Simulation summary

When MgNi3O7 (space group P-1) is calculated with DFT-r2SCAN, the lattice thermal conductivity in its best direction at 300 K by the Boltzmann equation in r2SCAN is 37.45 W/(m K). When hexagonal Au4InGa3O8 (space group #194) (temperature: 300, grain: 50) is calculated with DFT-r2SCAN, the lattice thermal conductivity in its best direction at 300 K by the Boltzmann equation in r2SCAN is 15.27 W/(m K), the mean lattice thermal conductivity with one isotope of each element at 300 K by the Boltzmann equation in r2SCAN is 12.35 W/(m K), the share of the heat-carrying phonons' scattering that is by four-phonon collisions at 300 K by the Boltzmann equation in r2SCAN is 13.9 %, the free path beyond which half of the heat is carried at 300 K by the Boltzmann equation in r2SCAN is 84.8 nm, the lattice thermal conductivity along a at 300 K by the Boltzmann equation in r2SCAN is 10.64 W/(m K) and the lattice thermal conductivity along b at 300 K by the Boltzmann equation in r2SCAN is 10.64 W/(m K). When cubic TaCoSi (space group #216) (temperature: 300) is calculated with DFT-r2SCAN, the lattice thermal conductivity in its best direction at 300 K by the Boltzmann equation in r2SCAN is 33.31 W/(m K), the mean lattice thermal conductivity with one isotope of each element at 300 K by the Boltzmann equation in r2SCAN is 33.46 W/(m K), the share of the heat-carrying phonons' scattering that is by four-phonon collisions at 300 K by the Boltzmann equation in r2SCAN is 1.8 %, the free path beyond which half of the heat is carried at 300 K by the Boltzmann equation in r2SCAN is 210.3 nm, the lattice thermal conductivity along a at 300 K by the Boltzmann equation in r2SCAN is 33.31 W/(m K) and the lattice thermal conductivity along b at 300 K by the Boltzmann equation in r2SCAN is 33.31 W/(m K). When triclinic In3AsSe6 (space group #2) is calculated with r2SCAN+rVV10, the lattice thermal conductivity in its best direction at 300 K by the Boltzmann equation in r2SCAN is 1.33 W/(m K). When TmCuZnS3 (space group R3m) is calculated with r2SCAN+rVV10, the lattice thermal conductivity in its best direction at 300 K by the Boltzmann equation in r2SCAN is 7.07 W/(m K). When orthorhombic Mg3BiSb5 (space group #24) (temperature: 300) is calculated with r2SCAN+rVV10, the lattice thermal conductivity in its best direction at 300 K by the Boltzmann equation in r2SCAN is 2.13 W/(m K), the mean lattice thermal conductivity with one isotope of each element at 300 K by the Boltzmann equation in r2SCAN is 1.91 W/(m K), the share of the heat-carrying phonons' scattering that is by four-phonon collisions at 300 K by the Boltzmann equation in r2SCAN is 11.6 %, the free path beyond which half of the heat is carried at 300 K by the Boltzmann equation in r2SCAN is 53.6 nm, the lattice thermal conductivity along a at 300 K by the Boltzmann equation in r2SCAN is 1.73 W/(m K) and the lattice thermal conductivity along b at 300 K by the Boltzmann equation in r2SCAN is 1.84 W/(m K). When monoclinic IrSbAs (space group #14) (temperature: 300) is calculated with r2SCAN+rVV10, the lattice thermal conductivity in its best direction at 300 K by the Boltzmann equation in r2SCAN is 26.53 W/(m K), the mean lattice thermal conductivity with one isotope of each element at 300 K by the Boltzmann equation in r2SCAN is 25.95 W/(m K), the share of the heat-carrying phonons' scattering that is by four-phonon collisions at 300 K by the Boltzmann equation in r2SCAN is 2.4 %, the free path beyond which half of the heat is carried at 300 K by the Boltzmann equation in r2SCAN is 132.1 nm, the lattice thermal conductivity along a at 300 K by the Boltzmann equation in r2SCAN is 25.32 W/(m K) and the lattice thermal conductivity along b at 300 K by the Boltzmann equation in r2SCAN is 25.82 W/(m K). When rhombohedral PaNb3O6 (space group #148) (temperature: 300, grain: 50) is calculated with DFT-r2SCAN, the lattice thermal conductivity in its best direction at 300 K by the Boltzmann equation in r2SCAN is 8.96 W/(m K), the mean lattice thermal conductivity with one isotope of each element at 300 K by the Boltzmann equation in r2SCAN is 8.18 W/(m K), the share of the heat-carrying phonons' scattering that is by four-phonon collisions at 300 K by the Boltzmann equation in r2SCAN is 2.5 %, the free path beyond which half of the heat is carried at 300 K by the Boltzmann equation in r2SCAN is 98.5 nm, the lattice thermal conductivity along a at 300 K by the Boltzmann equation in r2SCAN is 7.78 W/(m K) and the lattice thermal conductivity along b at 300 K by the Boltzmann equation in r2SCAN is 7.78 W/(m K).